{"formula": "amorphous InGaZnO4 (cooled at 3 K/ps)", "case": "Zn atom (bonded to 4 O; 3.74 Å from the defect) at an O vacancy (charge 0; the missing O was bonded to 1 In, 1 Ga and 2 Zn; nearest metals Ga at 1.6 Å, Zn at 1.9 Å, Zn at 2.5 Å, In at 2.5 Å and Ga at 3.5 Å)", "xc": "LAK on r2SCAN geometries", "remark": "such values missed their lab check; a learned potential made the glass", "QCC C_Q for Zn-67 [MHz]": 27.4}